Relaxed structures from a DFT study of these cases:
- HfCl4 adsorbed on a full inhibitor layer of aniline (bound by aniline → C6H6N* + ½ H2; 3.0 per nm²) on bare Rh(111)
- the reaction [C6H6N]* + HfCl4 → Cl* + [C6H6N]HfCl3 at a full inhibitor layer of aniline (bound by aniline → C6H6N* + ½ H2; 3.0 per nm²) on bare Rh(111)
- HfCl4 adsorbed on a full inhibitor layer of aniline (bound by aniline → C6H6N* + ½ H2; 3.0 per nm²), less one molecule per cell, on bare Rh(111)

They can include metastable forms and reference structures, such as a clean host or a free molecule. Learned potentials proposed many of the starting structures, and made any amorphous part.

A slab (C18Cl4H18HfN3Rh64, net moment 6.7 μB), relaxed in r2SCAN+rVV10 with the first 32 atoms held:
108
Lattice="10.7142 0 0 -5.3571 9.2788 0 0 0 27.5" pbc="T T F"
Rh 0 1.546 6
Rh 2.679 1.546 6
Rh 5.357 1.546 6
Rh 8.036 1.546 6
Rh -1.339 3.866 6
Rh 1.339 3.866 6
Rh 4.018 3.866 6
Rh 6.696 3.866 6
Rh -2.679 6.186 6
Rh 0 6.186 6
Rh 2.679 6.186 6
Rh 5.357 6.186 6
Rh -4.018 8.506 6
Rh -1.339 8.506 6
Rh 1.339 8.506 6
Rh 4.018 8.506 6
Rh 1.339 0.773 8.187
Rh 4.018 0.773 8.187
Rh 6.696 0.773 8.187
Rh 9.375 0.773 8.187
Rh 0 3.093 8.187
Rh 2.679 3.093 8.187
Rh 5.357 3.093 8.187
Rh 8.036 3.093 8.187
Rh -1.339 5.413 8.187
Rh 1.339 5.413 8.187
Rh 4.018 5.413 8.187
Rh 6.696 5.413 8.187
Rh -2.679 7.732 8.187
Rh 0 7.732 8.187
Rh 2.679 7.732 8.187
Rh 5.357 7.732 8.187
Rh 2.685 0.008 10.34
Rh 1.329 2.339 10.326
Rh 4.019 2.334 10.332
Rh 6.69 2.319 10.339
Rh 9.343 2.308 10.344
Rh 8.022 4.649 10.338
Rh -0.004 4.654 10.346
Rh 6.692 6.955 10.338
Rh 5.358 9.273 10.321
Rh 5.326 4.64 10.375
Rh 2.659 4.654 10.368
Rh 4.02 6.946 10.387
Rh -1.338 6.965 10.352
Rh 1.348 6.981 10.402
Rh -0.006 9.274 10.365
Rh 2.685 9.263 10.361
Rh -0.032 1.567 12.427
Rh 2.682 1.573 12.434
Rh 5.315 1.566 12.457
Rh -1.394 3.823 12.464
Rh 6.692 3.836 12.477
Rh -0.001 6.223 12.488
Rh 4.107 8.507 12.549
Rh -3.985 8.573 12.505
Rh 8.023 1.515 12.608
Rh 1.244 3.869 12.633
Rh -2.638 6.131 12.59
Rh 2.679 6.203 12.6
Rh 5.397 6.189 12.555
Rh -1.358 8.509 12.606
Rh 1.33 8.551 12.617
Rh 3.993 3.874 12.665
N 7.437 0.392 14.263
C 6.012 8.098 14.535
H 2.871 9.071 14.505
C 1.634 3.145 14.593
C 3.074 3.232 14.647
C -3.412 5.974 14.626
C 6.013 6.639 14.553
C -2.191 6.701 14.636
C -2.166 8.151 14.607
N 4.765 8.694 14.576
C -3.458 8.821 14.582
H 5.629 2.35 14.666
C 0.843 4.326 14.692
C 3.683 4.516 14.674
C 2.867 5.752 14.685
H 10.229 0.415 14.77
H 1.876 0.568 14.927
H 1.15 2.213 14.858
H 3.616 2.375 15.027
H -0.191 4.206 14.993
H 7.316 4.952 14.996
H -1.293 6.216 14.993
H 4.668 4.568 15.119
C 1.475 5.582 15.053
H 5.237 6.238 15.191
H 3.341 6.615 15.15
H -1.362 8.632 15.165
C 6.978 0.908 15.49
C 6.024 1.92 15.59
N 0.781 6.42 15.807
H 1.268 7.309 15.937
H 2.983 8.936 16.595
C 7.568 0.418 16.668
C 5.648 2.411 16.833
H 4.902 3.195 16.909
Cl -1.582 4.189 17.085
C 7.199 0.923 17.903
Hf -0.026 5.762 17.871
Cl -0.802 7.989 17.871
C 6.233 1.918 17.994
Cl 2.181 4.895 18.082
H 7.665 0.535 18.801
H 5.939 2.31 18.959
Cl -0.46 5.492 20.157

A slab (C18Cl4H18HfN3Rh64, net moment 7 μB), relaxed in r2SCAN+rVV10 with the first 32 atoms held:
108
Lattice="10.7142 0 0 -5.3571 9.2788 0 0 0 27.5" pbc="T T F"
Rh 0 1.546 6
Rh 2.679 1.546 6
Rh 5.357 1.546 6
Rh 8.036 1.546 6
Rh -1.339 3.866 6
Rh 1.339 3.866 6
Rh 4.018 3.866 6
Rh 6.696 3.866 6
Rh -2.679 6.186 6
Rh 0 6.186 6
Rh 2.679 6.186 6
Rh 5.357 6.186 6
Rh -4.018 8.506 6
Rh -1.339 8.506 6
Rh 1.339 8.506 6
Rh 4.018 8.506 6
Rh 1.339 0.773 8.187
Rh 4.018 0.773 8.187
Rh 6.696 0.773 8.187
Rh 9.375 0.773 8.187
Rh 0 3.093 8.187
Rh 2.679 3.093 8.187
Rh 5.357 3.093 8.187
Rh 8.036 3.093 8.187
Rh -1.339 5.413 8.187
Rh 1.339 5.413 8.187
Rh 4.018 5.413 8.187
Rh 6.696 5.413 8.187
Rh -2.679 7.732 8.187
Rh 0 7.732 8.187
Rh 2.679 7.732 8.187
Rh 5.357 7.732 8.187
Rh 0.004 0.001 10.31
Rh 2.69 0.004 10.327
Rh 1.333 2.334 10.309
Rh 4.024 2.347 10.336
Rh 9.338 2.305 10.33
Rh 6.694 6.955 10.344
Rh -0.013 9.277 10.34
Rh 8.047 0.01 10.367
Rh 6.704 2.315 10.364
Rh -0.02 4.643 10.38
Rh 2.667 4.648 10.351
Rh 5.344 4.646 10.377
Rh 8.029 4.641 10.36
Rh -1.34 6.947 10.382
Rh 1.348 6.959 10.356
Rh 4.026 6.97 10.401
Rh -0.025 1.565 12.384
Rh 2.698 1.561 12.425
Rh 1.339 8.556 12.44
Rh 5.334 1.539 12.483
Rh -1.414 3.781 12.498
Rh 6.682 3.811 12.487
Rh 2.722 6.202 12.535
Rh -4.005 8.566 12.497
Rh 1.274 3.825 12.581
Rh -2.669 6.126 12.613
Rh 0.025 6.246 12.567
Rh 5.38 6.242 12.578
Rh -1.371 8.495 12.587
Rh 4.039 8.586 12.621
Rh 4.026 3.874 12.674
Rh 7.847 1.445 13.239
H -0.178 0.74 14.435
C -4.675 8.275 14.536
C 1.801 3.145 14.591
C 3.233 3.302 14.632
C 0.965 4.275 14.618
C 1.493 5.609 14.601
C 2.916 5.799 14.624
N 0.534 6.564 14.593
C 5.876 6.828 14.586
C -2.163 8.042 14.598
C -3.364 8.851 14.555
N 4.863 9.051 14.628
C 3.776 4.611 14.699
C 7.078 6.03 14.666
C -2.345 6.604 14.686
H 0.929 7.498 14.668
H 2.099 0.6 14.869
H 1.367 2.216 14.923
H 2.239 8.673 14.855
H 3.816 2.467 14.992
H -0.055 4.186 14.951
H 6.983 5.006 15.018
N 7.49 0.389 15.057
H -1.519 6.027 15.071
H 3.271 6.714 15.082
H -1.309 8.463 15.128
Cl 8.88 2.892 15.15
H 4.751 4.71 15.157
H 5.054 6.522 15.215
H 6.167 2.675 15.41
C 6.376 0.608 15.924
C 5.832 1.886 16.074
Hf 9.158 0.683 16.559
H 1.003 7.871 16.705
C 0.579 8.863 16.779
Cl 0.688 1.236 17.143
C 4.919 2.141 17.087
H 4.534 3.146 17.218
Cl 3.731 7.757 17.415
C -0.363 9.123 17.764
C 4.49 1.126 17.934
Cl 8.27 1.767 18.445
H -0.685 8.317 18.412
H 3.772 1.334 18.716

A slab (C18Cl4H18HfN3Rh64, net moment 6.7 μB), relaxed in r2SCAN+rVV10 with the first 32 atoms held:
108
Lattice="10.7142 0 0 -5.3571 9.2788 0 0 0 27.5" pbc="T T F"
Rh 0 1.546 6
Rh 2.679 1.546 6
Rh 5.357 1.546 6
Rh 8.036 1.546 6
Rh -1.339 3.866 6
Rh 1.339 3.866 6
Rh 4.018 3.866 6
Rh 6.696 3.866 6
Rh -2.679 6.186 6
Rh 0 6.186 6
Rh 2.679 6.186 6
Rh 5.357 6.186 6
Rh -4.018 8.506 6
Rh -1.339 8.506 6
Rh 1.339 8.506 6
Rh 4.018 8.506 6
Rh 1.339 0.773 8.187
Rh 4.018 0.773 8.187
Rh 6.696 0.773 8.187
Rh 9.375 0.773 8.187
Rh 0 3.093 8.187
Rh 2.679 3.093 8.187
Rh 5.357 3.093 8.187
Rh 8.036 3.093 8.187
Rh -1.339 5.413 8.187
Rh 1.339 5.413 8.187
Rh 4.018 5.413 8.187
Rh 6.696 5.413 8.187
Rh -2.679 7.732 8.187
Rh 0 7.732 8.187
Rh 2.679 7.732 8.187
Rh 5.357 7.732 8.187
Rh 2.685 0.008 10.34
Rh 1.329 2.338 10.325
Rh 4.019 2.334 10.332
Rh 6.69 2.319 10.339
Rh 9.344 2.307 10.344
Rh 8.022 4.65 10.338
Rh -0.004 4.654 10.347
Rh 6.692 6.955 10.338
Rh 5.359 9.272 10.321
Rh 5.327 4.64 10.375
Rh 2.66 4.654 10.368
Rh 4.02 6.946 10.388
Rh -1.337 6.965 10.352
Rh 1.347 6.981 10.401
Rh -0.006 9.274 10.366
Rh 2.686 9.262 10.36
Rh -0.031 1.567 12.428
Rh 2.682 1.573 12.434
Rh 5.315 1.566 12.457
Rh -1.394 3.822 12.464
Rh 6.692 3.836 12.478
Rh -0.001 6.222 12.487
Rh 4.108 8.506 12.549
Rh -3.985 8.573 12.505
Rh 8.023 1.515 12.607
Rh 1.244 3.869 12.632
Rh -2.637 6.131 12.591
Rh 2.679 6.202 12.601
Rh 5.398 6.189 12.554
Rh -1.357 8.508 12.606
Rh 1.33 8.55 12.615
Rh 3.994 3.874 12.667
N 7.438 0.391 14.26
C 6.014 8.099 14.536
H 2.872 9.07 14.502
C 1.634 3.145 14.591
C 3.074 3.233 14.645
C -3.41 5.976 14.628
C 6.015 6.64 14.552
C -2.19 6.703 14.638
C -2.166 8.152 14.608
N 4.766 8.694 14.575
C -3.457 8.822 14.584
H 5.624 2.344 14.668
C 0.842 4.325 14.691
C 3.682 4.518 14.675
C 2.865 5.754 14.689
H 10.227 0.415 14.773
H 1.877 0.569 14.928
H 1.15 2.212 14.853
H 3.618 2.377 15.026
H -0.192 4.203 14.988
H 7.319 4.954 14.998
H -1.291 6.218 14.994
H 4.666 4.57 15.123
C 1.473 5.579 15.058
H 5.236 6.238 15.184
H 3.339 6.617 15.153
H -1.359 8.635 15.162
C 6.979 0.904 15.487
C 6.023 1.914 15.59
N 0.778 6.415 15.814
H 1.268 7.302 15.947
H 2.982 8.928 16.59
C 7.568 0.411 16.663
C 5.65 2.404 16.834
H 4.902 3.186 16.912
Cl -1.578 4.181 17.073
C 7.201 0.913 17.9
Hf -0.038 5.764 17.88
Cl -0.805 7.992 17.879
C 6.235 1.907 17.994
Cl 2.176 4.93 18.119
H 7.668 0.519 18.794
H 5.943 2.298 18.96
Cl -0.513 5.477 20.155

A slab (C18H18N3Rh64, net moment 7 μB), relaxed in r2SCAN+rVV10 with the first 32 atoms held:
103
Lattice="10.7142 0 0 -5.3571 9.2788 0 0 0 27.5" pbc="T T F"
Rh 0 1.546 6
Rh 2.679 1.546 6
Rh 5.357 1.546 6
Rh 8.036 1.546 6
Rh -1.339 3.866 6
Rh 1.339 3.866 6
Rh 4.018 3.866 6
Rh 6.696 3.866 6
Rh -2.679 6.186 6
Rh 0 6.186 6
Rh 2.679 6.186 6
Rh 5.357 6.186 6
Rh -4.018 8.506 6
Rh -1.339 8.506 6
Rh 1.339 8.506 6
Rh 4.018 8.506 6
Rh 1.339 0.773 8.187
Rh 4.018 0.773 8.187
Rh 6.696 0.773 8.187
Rh 9.375 0.773 8.187
Rh 0 3.093 8.187
Rh 2.679 3.093 8.187
Rh 5.357 3.093 8.187
Rh 8.036 3.093 8.187
Rh -1.339 5.413 8.187
Rh 1.339 5.413 8.187
Rh 4.018 5.413 8.187
Rh 6.696 5.413 8.187
Rh -2.679 7.732 8.187
Rh 0 7.732 8.187
Rh 2.679 7.732 8.187
Rh 5.357 7.732 8.187
Rh 1.328 2.332 10.315
Rh 4.019 2.334 10.329
Rh 6.686 2.323 10.338
Rh 9.341 2.315 10.343
Rh -2.687 4.654 10.34
Rh 6.698 6.954 10.34
Rh -5.353 9.272 10.316
Rh -2.67 9.278 10.342
Rh 2.654 4.648 10.358
Rh 5.326 4.639 10.37
Rh -0.005 4.663 10.366
Rh 4.02 6.949 10.379
Rh -1.333 6.956 10.394
Rh 1.344 6.974 10.397
Rh -0.012 9.269 10.363
Rh 2.685 9.27 10.351
Rh -0.036 1.563 12.416
Rh 2.683 1.565 12.429
Rh 5.312 1.567 12.457
Rh -1.398 3.831 12.465
Rh 6.687 3.84 12.474
Rh 2.718 6.186 12.545
Rh 5.385 6.197 12.538
Rh 4.096 8.523 12.541
Rh -3.996 8.572 12.513
Rh 8.02 1.54 12.616
Rh 1.249 3.825 12.602
Rh -2.647 6.127 12.625
Rh 0.036 6.279 12.611
Rh -1.38 8.51 12.628
Rh 1.359 8.582 12.556
Rh 4.005 3.859 12.686
N 7.411 0.412 14.258
C 5.881 6.655 14.546
C 5.938 8.113 14.539
H 2.847 9.104 14.533
C 1.648 3.083 14.606
C 3.087 3.201 14.65
C 0.826 4.233 14.636
C 2.838 5.706 14.642
C 7.135 5.941 14.644
C -2.245 8.061 14.636
N 4.708 8.74 14.584
C -3.506 8.786 14.597
H 10.198 0.463 14.745
C 3.671 4.497 14.708
C 1.401 5.556 14.655
C -2.337 6.612 14.702
N 0.514 6.568 14.683
H 6.007 2.652 14.765
H 0.993 7.463 14.764
H 1.872 0.534 14.935
H 1.187 2.144 14.88
H -0.22 4.148 14.916
H 3.651 2.35 15.012
H 7.099 4.909 14.986
H -1.47 6.098 15.081
H 3.227 6.623 15.078
H 4.644 4.566 15.174
H 5.072 6.29 15.158
H -1.417 8.52 15.181
C 6.761 0.771 15.451
C 6.053 1.964 15.61
H 2.117 8.287 16.464
C 1.528 9.194 16.56
C 5.471 2.277 16.833
H 4.942 3.216 16.949
C 6.287 0.226 17.769
C 5.571 1.41 17.914
H 1.034 8.824 18.606
H 5.113 1.663 18.862

A slab (C18H18N3Rh64, net moment 7 μB), relaxed in r2SCAN+rVV10 with the first 32 atoms held:
103
Lattice="10.7142 0 0 -5.3571 9.2788 0 0 0 27.5" pbc="T T F"
Rh 0 1.546 6
Rh 2.679 1.546 6
Rh 5.357 1.546 6
Rh 8.036 1.546 6
Rh -1.339 3.866 6
Rh 1.339 3.866 6
Rh 4.018 3.866 6
Rh 6.696 3.866 6
Rh -2.679 6.186 6
Rh 0 6.186 6
Rh 2.679 6.186 6
Rh 5.357 6.186 6
Rh -4.018 8.506 6
Rh -1.339 8.506 6
Rh 1.339 8.506 6
Rh 4.018 8.506 6
Rh 1.339 0.773 8.187
Rh 4.018 0.773 8.187
Rh 6.696 0.773 8.187
Rh 9.375 0.773 8.187
Rh 0 3.093 8.187
Rh 2.679 3.093 8.187
Rh 5.357 3.093 8.187
Rh 8.036 3.093 8.187
Rh -1.339 5.413 8.187
Rh 1.339 5.413 8.187
Rh 4.018 5.413 8.187
Rh 6.696 5.413 8.187
Rh -2.679 7.732 8.187
Rh 0 7.732 8.187
Rh 2.679 7.732 8.187
Rh 5.357 7.732 8.187
Rh 2.688 0.006 10.327
Rh 1.325 2.336 10.321
Rh 4.021 2.339 10.342
Rh 6.683 2.314 10.346
Rh 9.333 2.311 10.346
Rh 8.02 4.656 10.344
Rh 1.349 6.972 10.342
Rh 6.692 6.958 10.34
Rh 5.353 9.275 10.314
Rh 2.662 4.642 10.351
Rh 5.33 4.642 10.374
Rh -0.015 4.662 10.36
Rh -1.345 6.967 10.352
Rh 4.023 6.955 10.376
Rh 0 9.267 10.381
Rh 2.669 9.253 10.402
Rh -0.03 1.576 12.42
Rh 2.688 1.575 12.434
Rh 5.322 1.555 12.473
Rh -1.393 3.827 12.463
Rh 6.691 3.847 12.476
Rh 2.743 6.157 12.53
Rh 0.005 6.259 12.467
Rh -3.992 8.58 12.502
Rh 8.001 1.532 12.608
Rh 1.251 3.838 12.629
Rh -2.631 6.136 12.646
Rh 5.419 6.203 12.565
Rh -1.395 8.533 12.59
Rh 4.116 8.527 12.55
Rh 4.02 3.859 12.718
Rh 1.375 8.483 12.869
N 0.819 6.998 14.238
N 7.502 0.519 14.329
C 1.615 5.843 14.463
C -4.699 8.166 14.535
C 0.912 4.572 14.592
C 3.027 5.878 14.63
C 5.999 6.705 14.564
C -2.159 8.196 14.615
N 4.771 8.772 14.587
C -3.451 8.877 14.569
H 2.951 9.241 14.627
H 10.262 0.5 14.723
C 1.634 3.354 14.684
C 3.079 3.366 14.705
C 3.761 4.612 14.733
C -3.438 6.028 14.666
C -2.214 6.739 14.685
H 6.034 2.71 14.849
H 1.89 0.641 14.87
H -0.137 4.592 14.87
H 1.111 2.475 15.044
H 7.271 5.008 15.042
H 3.477 6.804 14.97
H 0.224 7.28 15.014
H 3.584 2.482 15.075
H -1.358 6.216 15.085
H 4.742 4.625 15.189
H 5.228 6.327 15.22
H -1.376 8.699 15.188
C 6.769 0.809 15.493
C 6.039 1.985 15.663
H 2.06 8.266 16.434
C 1.465 9.166 16.553
C 5.375 2.227 16.862
H 4.827 3.153 16.993
C 6.139 0.126 17.735
C 5.408 1.299 17.895
H 0.832 8.679 18.538
H 4.882 1.495 18.822

A slab (C18Cl4H18HfN3Rh64, net moment 6.8 μB), relaxed in r2SCAN+rVV10 with the first 32 atoms held:
108
Lattice="10.7142 0 0 -5.3571 9.2788 0 0 0 27.5" pbc="T T F"
Rh 0 1.546 6
Rh 2.679 1.546 6
Rh 5.357 1.546 6
Rh 8.036 1.546 6
Rh -1.339 3.866 6
Rh 1.339 3.866 6
Rh 4.018 3.866 6
Rh 6.696 3.866 6
Rh -2.679 6.186 6
Rh 0 6.186 6
Rh 2.679 6.186 6
Rh 5.357 6.186 6
Rh -4.018 8.506 6
Rh -1.339 8.506 6
Rh 1.339 8.506 6
Rh 4.018 8.506 6
Rh 1.339 0.773 8.187
Rh 4.018 0.773 8.187
Rh 6.696 0.773 8.187
Rh 9.375 0.773 8.187
Rh 0 3.093 8.187
Rh 2.679 3.093 8.187
Rh 5.357 3.093 8.187
Rh 8.036 3.093 8.187
Rh -1.339 5.413 8.187
Rh 1.339 5.413 8.187
Rh 4.018 5.413 8.187
Rh 6.696 5.413 8.187
Rh -2.679 7.732 8.187
Rh 0 7.732 8.187
Rh 2.679 7.732 8.187
Rh 5.357 7.732 8.187
Rh 2.688 0 10.341
Rh 1.337 2.33 10.315
Rh 4.012 2.339 10.338
Rh 6.684 2.324 10.335
Rh 9.365 2.328 10.306
Rh -2.685 4.66 10.345
Rh 6.692 6.963 10.344
Rh -5.355 9.276 10.325
Rh 8.048 0 10.396
Rh 2.665 4.646 10.351
Rh 5.344 4.636 10.376
Rh -0.014 4.654 10.389
Rh -1.338 6.957 10.388
Rh 1.346 6.95 10.354
Rh 4.022 6.963 10.393
Rh -0.01 9.27 10.35
Rh -0.021 1.558 12.407
Rh 2.69 1.556 12.435
Rh 5.338 1.534 12.48
Rh 8.013 1.53 12.515
Rh 6.658 3.848 12.472
Rh -1.365 3.854 12.485
Rh 2.718 6.182 12.538
Rh 5.377 6.225 12.543
Rh 1.332 8.535 12.477
Rh -4.025 8.575 12.528
Rh 1.275 3.823 12.597
Rh -2.67 6.154 12.607
Rh 0.031 6.254 12.597
Rh -1.368 8.512 12.612
Rh 4.021 3.857 12.68
Rh 4.008 8.55 12.655
Cl 8.369 2.796 14.53
C 5.879 6.738 14.546
C 1.772 3.095 14.602
C 3.209 3.244 14.646
C 0.923 4.222 14.645
C 1.466 5.555 14.631
C 2.895 5.731 14.63
C 7.11 5.996 14.644
N 0.565 6.56 14.621
C -2.23 8.073 14.615
C 5.959 8.189 14.561
C -3.472 8.828 14.598
H 10.268 0.579 14.688
C 3.757 4.549 14.715
C -2.344 6.629 14.69
N 4.722 8.849 14.731
H 1.036 7.456 14.774
H 1.33 2.16 14.906
H 1.945 0.565 14.96
H 3.793 2.402 14.994
H -0.106 4.11 14.965
H 7.045 4.969 14.986
H 3.243 6.668 15.046
H 7.43 0.348 15.111
H -1.487 6.095 15.073
H 5.059 6.367 15.132
H -1.387 8.525 15.137
H 4.729 4.637 15.182
H 5.715 1.908 15.963
N 2.048 9.117 15.998
C 5.336 1.052 16.515
C 0.781 9.186 16.608
Hf 3.837 8.983 16.984
Cl 0.143 1.42 17.089
H 3.519 2.012 17.144
C 4.117 1.108 17.182
H 0.937 7.214 17.439
C 0.32 8.103 17.366
Cl 4.484 6.795 17.568
C 3.666 0.026 17.93
C -0.902 8.164 18.018
H 2.715 0.081 18.445
H -1.237 7.316 18.603
Cl 8.287 0.297 19.055

A slab (C12ClH12N2Rh64, net moment 6.7 μB), relaxed in r2SCAN+rVV10 with the first 32 atoms held:
91
Lattice="10.7142 0 0 -5.3571 9.2788 0 0 0 27.5" pbc="T T F"
Rh 0 1.546 6
Rh 2.679 1.546 6
Rh 5.357 1.546 6
Rh 8.036 1.546 6
Rh -1.339 3.866 6
Rh 1.339 3.866 6
Rh 4.018 3.866 6
Rh 6.696 3.866 6
Rh -2.679 6.186 6
Rh 0 6.186 6
Rh 2.679 6.186 6
Rh 5.357 6.186 6
Rh -4.018 8.506 6
Rh -1.339 8.506 6
Rh 1.339 8.506 6
Rh 4.018 8.506 6
Rh 1.339 0.773 8.187
Rh 4.018 0.773 8.187
Rh 6.696 0.773 8.187
Rh 9.375 0.773 8.187
Rh 0 3.093 8.187
Rh 2.679 3.093 8.187
Rh 5.357 3.093 8.187
Rh 8.036 3.093 8.187
Rh -1.339 5.413 8.187
Rh 1.339 5.413 8.187
Rh 4.018 5.413 8.187
Rh 6.696 5.413 8.187
Rh -2.679 7.732 8.187
Rh 0 7.732 8.187
Rh 2.679 7.732 8.187
Rh 5.357 7.732 8.187
Rh 2.687 0.003 10.336
Rh 1.336 2.333 10.322
Rh 4.012 2.341 10.337
Rh 6.686 2.326 10.335
Rh 9.366 2.33 10.311
Rh -2.682 4.661 10.349
Rh 6.695 6.96 10.343
Rh -0.012 9.272 10.347
Rh 5.354 9.274 10.324
Rh 8.046 0.004 10.379
Rh 2.664 4.644 10.357
Rh 5.341 4.636 10.376
Rh -0.013 4.659 10.4
Rh -1.334 6.958 10.388
Rh 1.35 6.951 10.354
Rh 4.023 6.956 10.384
Rh -0.018 1.553 12.414
Rh 2.694 1.563 12.433
Rh 5.342 1.541 12.475
Rh 8.013 1.532 12.513
Rh 6.66 3.849 12.469
Rh -1.367 3.85 12.495
Rh 2.723 6.182 12.545
Rh 5.382 6.214 12.548
Rh 1.338 8.544 12.462
Rh -4.007 8.577 12.507
Rh 1.274 3.827 12.627
Rh -2.66 6.158 12.613
Rh 0.038 6.268 12.608
Rh -1.365 8.519 12.618
Rh 4.018 8.539 12.62
Rh 4.017 3.852 12.715
C 5.908 6.719 14.547
C 5.944 8.178 14.533
Cl 8.474 2.71 14.565
C 1.734 3.156 14.648
C 7.162 6.009 14.641
C -2.233 8.129 14.623
N 4.697 8.774 14.578
C -3.498 8.85 14.582
C 3.177 3.267 14.696
C 0.92 4.313 14.657
C 3.758 4.561 14.738
C 1.499 5.636 14.652
C 2.93 5.772 14.654
C -2.311 6.68 14.687
N 0.612 6.657 14.654
H 1.105 7.551 14.733
H 10.106 0.488 14.812
H 1.881 0.606 14.897
H 1.26 2.233 14.951
H -0.118 4.236 14.956
H 7.129 4.979 14.983
H 3.319 6.709 15.045
H 3.747 2.423 15.071
H -1.438 6.167 15.06
H 4.739 4.627 15.187
H 5.111 6.351 15.171
H -1.407 8.594 15.162

A slab (C12Cl4H12HfN2Rh64, net moment 7.6 μB), relaxed in r2SCAN+rVV10 with the first 32 atoms held:
95
Lattice="10.7142 0 0 -5.3571 9.2788 0 0 0 25" pbc="T T F"
Rh 0 1.546 6
Rh 2.679 1.546 6
Rh 5.357 1.546 6
Rh 8.036 1.546 6
Rh -1.339 3.866 6
Rh 1.339 3.866 6
Rh 4.018 3.866 6
Rh 6.696 3.866 6
Rh -2.679 6.186 6
Rh 0 6.186 6
Rh 2.679 6.186 6
Rh 5.357 6.186 6
Rh -4.018 8.506 6
Rh -1.339 8.506 6
Rh 1.339 8.506 6
Rh 4.018 8.506 6
Rh 1.339 0.773 8.187
Rh 4.018 0.773 8.187
Rh 6.696 0.773 8.187
Rh 9.375 0.773 8.187
Rh 0 3.093 8.187
Rh 2.679 3.093 8.187
Rh 5.357 3.093 8.187
Rh 8.036 3.093 8.187
Rh -1.339 5.413 8.187
Rh 1.339 5.413 8.187
Rh 4.018 5.413 8.187
Rh 6.696 5.413 8.187
Rh -2.679 7.732 8.187
Rh 0 7.732 8.187
Rh 2.679 7.732 8.187
Rh 5.357 7.732 8.187
Rh 1.347 2.325 10.316
Rh 9.359 2.323 10.313
Rh 5.344 4.648 10.347
Rh -2.688 4.654 10.331
Rh 0.009 4.653 10.343
Rh 2.677 4.65 10.341
Rh -4.011 6.964 10.332
Rh -2.66 9.276 10.341
Rh 5.342 9.277 10.304
Rh 4.03 2.328 10.359
Rh 6.681 2.306 10.366
Rh -1.32 6.97 10.376
Rh 1.335 6.961 10.364
Rh 4.022 6.963 10.357
Rh 2.658 9.273 10.413
Rh -0.004 9.253 10.486
Rh -0.031 1.581 12.404
Rh 2.687 1.564 12.434
Rh -1.36 3.861 12.443
Rh 6.687 3.873 12.456
Rh -2.647 6.151 12.507
Rh 2.711 6.197 12.533
Rh 4.055 8.527 12.519
Rh -4.044 8.6 12.476
Rh 5.333 1.57 12.597
Rh 8.034 1.574 12.558
Rh 1.316 3.801 12.59
Rh 4.005 3.911 12.6
Rh 0.014 6.147 12.572
Rh 5.444 6.19 12.559
Rh 1.345 8.514 12.719
Rh -1.403 8.497 12.782
C 6.251 6.684 14.524
C 5.852 8.09 14.519
C -3.875 9.131 14.536
C 2.057 3.584 14.624
C 0.777 4.212 14.624
C 3.282 4.359 14.61
C 0.614 5.663 14.584
C 3.118 5.791 14.606
C -3.017 6.411 14.559
C 1.846 6.427 14.573
N 4.524 8.47 14.561
C -2.068 7.5 14.709
N 1.855 7.827 14.717
H 2.905 8.038 14.748
C -2.475 8.849 14.711
H 1.116 0.842 14.798
H 9.845 0.164 14.867
Cl 8.384 2.044 14.93
Cl 5.2 1.956 15.039
H 2.133 2.559 14.971
H -0.077 3.638 14.973
H -2.735 5.475 15.039
H 3.922 6.397 14.983
H 5.657 6.003 15.131
H 3.487 0.302 15.225
H 4.111 3.99 15.201
H -0.173 6.034 15.228
H -1.142 7.297 15.211
Hf 6.769 0.242 15.781
Cl -0.249 8.695 17.228
Cl 8.363 0.097 17.509

A slab (C12H12N2Rh64, net moment 6.1 μB), relaxed in r2SCAN+rVV10 with the first 32 atoms held:
90
Lattice="10.7142 0 0 -5.3571 9.2788 0 0 0 22.5" pbc="T T F"
Rh 0 1.546 6
Rh 2.679 1.546 6
Rh 5.357 1.546 6
Rh 8.036 1.546 6
Rh -1.339 3.866 6
Rh 1.339 3.866 6
Rh 4.018 3.866 6
Rh 6.696 3.866 6
Rh -2.679 6.186 6
Rh 0 6.186 6
Rh 2.679 6.186 6
Rh 5.357 6.186 6
Rh -4.018 8.506 6
Rh -1.339 8.506 6
Rh 1.339 8.506 6
Rh 4.018 8.506 6
Rh 1.339 0.773 8.187
Rh 4.018 0.773 8.187
Rh 6.696 0.773 8.187
Rh 9.375 0.773 8.187
Rh 0 3.093 8.187
Rh 2.679 3.093 8.187
Rh 5.357 3.093 8.187
Rh 8.036 3.093 8.187
Rh -1.339 5.413 8.187
Rh 1.339 5.413 8.187
Rh 4.018 5.413 8.187
Rh 6.696 5.413 8.187
Rh -2.679 7.732 8.187
Rh 0 7.732 8.187
Rh 2.679 7.732 8.187
Rh 5.357 7.732 8.187
Rh 2.685 0.002 10.344
Rh -1.346 2.331 10.312
Rh 1.339 2.328 10.323
Rh 4.013 2.339 10.341
Rh 6.682 2.329 10.335
Rh -2.685 4.66 10.343
Rh 6.695 6.958 10.347
Rh 5.354 9.271 10.328
Rh 2.666 4.641 10.362
Rh 5.329 4.644 10.377
Rh 0.003 4.663 10.368
Rh 1.352 6.949 10.359
Rh -1.335 6.956 10.389
Rh 4.026 6.955 10.389
Rh -0.013 9.27 10.352
Rh 2.69 9.265 10.354
Rh -0.058 1.565 12.425
Rh 2.695 1.56 12.438
Rh 5.364 1.542 12.484
Rh 8.017 1.561 12.482
Rh -1.384 3.844 12.465
Rh 6.694 3.826 12.482
Rh 2.72 6.181 12.549
Rh 5.382 6.209 12.546
Rh -4.015 8.581 12.516
Rh 1.347 8.55 12.467
Rh 1.261 3.817 12.619
Rh -2.652 6.138 12.62
Rh 0.038 6.267 12.607
Rh -1.368 8.515 12.619
Rh 4.008 8.556 12.641
Rh 4.023 3.848 12.709
C 5.895 6.681 14.548
C 5.933 8.141 14.542
C 1.705 3.117 14.63
C 0.882 4.27 14.646
C 7.151 5.971 14.642
C -2.246 8.095 14.625
N 4.688 8.74 14.609
C -3.511 8.816 14.593
C 3.146 3.232 14.685
C 3.726 4.527 14.735
C 1.461 5.595 14.653
C 2.895 5.735 14.653
C -2.323 6.646 14.691
N 0.58 6.619 14.665
H 1.082 7.509 14.741
H 10.128 0.457 14.823
H 1.867 0.566 14.926
H 1.238 2.185 14.917
H -0.161 4.189 14.938
H 7.116 4.938 14.981
H 3.716 2.387 15.059
H -1.448 6.14 15.065
H 3.279 6.668 15.059
H 4.702 4.592 15.195
H 5.094 6.312 15.167
H -1.416 8.559 15.16
